According to DFT (PBEsol), the (11-20) surface of GaAlAsSb (P3m1, no. 156) (4.2 Å thick film) has an E_vac − E_CBM of 3.86 eV.
According to DFT (PBEsol), the (100) surface of In2BP2As (I-4m2, no. 119) (3.8 Å thick film) has an E_vac − E_CBM of 4.09 eV.
At the PBEsol+D3(BJ) level, a nanosheet of rhombohedral Bi2Te3 (thickness 1 layer) shows an E_vac − E_CBM of 4.51 eV. In the lab, Bi2Te3 (R-3m) shows an electron affinity of 5.2 eV.
According to HSE06@PBE, a (100) film of Mg3H2Cl4 (about 7 Å thick (on the ordered crystal's own axes), with Br for the outermost Cl) has an E_vac − E_CBM of 2.72 eV.
According to PBEsol+D3(BJ), the (11-20) surface of CdHgTe2 (P3m1, no. 156) (4.6 Å thick film) has an E_vac − E_CBM of 3.13 eV.
According to rSCAN, a sheet of PbTiBr6 (R3) (4 layers) (remark: doubtful) has an E_vac − E_CBM of 5.88 eV.
According to PBE+D3(BJ), the (010) surface of Sr2PbO4-type Cd2SnO4 (10.0 Å thick film) has an E_vac − E_CBM of 5.18 eV.
At the DFT (PBEsol) level, a nanosheet of Sn6TeSSe10 (remark: doubtful) shows an E_vac − E_CBM of 5.26 eV.